DFT results

Sn₄Cu₃CaO₁₂ [Im3̄, No. 204] / r²SCAN / cV(298 K): 0.429 J g⁻¹ K⁻¹
LuCsSe₂ [R3̄m, No. 166] / r²SCAN+rVV10 / cV(298 K): 0.209 J g⁻¹ K⁻¹
ullmannite-type IrBiSe / r²SCAN / cV(298 K): 0.149 J g⁻¹ K⁻¹
K2CN2 [C2/m] / r²SCAN / cV(298 K): 0.806 J g⁻¹ K⁻¹
Mg3MnS4 [P2/c] / r²SCAN / cV(298 K): 0.709 J g⁻¹ K⁻¹
V₂ZnS₄ [Ima2, No. 46] / r²SCAN / cV(298 K): 0.523 J g⁻¹ K⁻¹
LaKTe₂ [R3̄m, No. 166] / r²SCAN+rVV10 / cV(298 K): 0.226 J g⁻¹ K⁻¹
half-Heusler TiPdSn [F-43m] / r²SCAN / cV(298 K): 0.258 J g⁻¹ K⁻¹
AlLaTe₃ [C2/m, No. 12] / r²SCAN+rVV10 / cV(298 K): 0.217 J g⁻¹ K⁻¹
Mn3VO8 [Cmc21] / r²SCAN+U / cV(298 K): 0.609 J g⁻¹ K⁻¹
Ba5SrTe6 [C2/m] / r²SCAN+rVV10 / cV(298 K): 0.192 J g⁻¹ K⁻¹
RbAuTe [Pmma] / r²SCAN+rVV10 / cV(298 K): 0.179 J g⁻¹ K⁻¹
NbEuNaKO₅ [P4/nmm, No. 129] / r²SCAN / cV(298 K): 0.470 J g⁻¹ K⁻¹
antiperovskite lithium oxybromide / r²SCAN / cV(298 K): 0.886 J g⁻¹ K⁻¹
ZnLiNa₃TeO₆ [C2, No. 5] / r²SCAN / cV(298 K): 0.648 J g⁻¹ K⁻¹
scandium(III) selenide [P2₁/m, No. 11] / r²SCAN+rVV10 / cV(298 K): 0.358 J g⁻¹ K⁻¹